## SrSe(100)/DyNiSb(100)
r2SCAN+rVV10 results
work of separation: 1.47 J/m²
shortest distance across: 2.65 Å
interface dipole: -1.46 eV

## film of AlInN$_{2}$(010) [wurtzite (10-10)] on Tb$_{2}$O$_{2}$Te(101)
r2SCAN+rVV10 with HSE06 band edges results
remark: 4f levels left out
valence offset (film less substrate): -1.64 eV
conduction offset (film less substrate): -0.888 eV

## Mo(110)/RbNdO$_{2}$(10$\bar{1}$4), coincidence cell 2
r2SCAN+rVV10 results
remark: this method failed a lab check: work of separation
work of separation: 1.21 J/m²

## Na$_{2}$Te(110)/Ge(111), coincidence cell 3
r2SCAN+rVV10 results
work of separation: 0.910 J/m²
shortest distance across: 2.70 Å
interface dipole: -1.51 eV

## PbClF(001)/InP(100)
r2SCAN+rVV10 results
work of separation: 0.622 J/m²
shortest distance across: 2.83 Å
interface dipole: 0.268 eV

## Ru(0001)–ZnO(10$\bar{1}$0) (wurtzite structure) interface
r2SCAN+rVV10 results
spacing: 2.04 Å

## Os on ZnSe(110)
r2SCAN meta-GGA results
interface energy: 2.45 J/m²

## ZrSe$_{2}$(0001)/WS$_{2}$(0001)
r2SCAN+rVV10 results
work of separation: 0.299 J/m²
shortest distance across: 3.42 Å
interface dipole: 0.188 eV

## MnFeGa (Pnma, orthorhombic)
r2SCAN meta-GGA results
magnetic moment: 1.91 μB per atom

## As(0001)/MgBr$_{2}$(0001)
r2SCAN+rVV10 results
remark: this method failed a lab check: work of separation
work of separation: 0.233 J/m²

## Pm-3m ScPt3(100) on Fm-3m LiF(100), fit 2
r2SCAN+rVV10 results
shortest distance across: 2.22 Å
interface dipole: 2.11 eV

## BP(110)/ZnWO$_{4}$(010)
r2SCAN+rVV10 results
work of separation: 0.645 J/m²
shortest distance across: 1.46 Å
interface dipole: 0.815 eV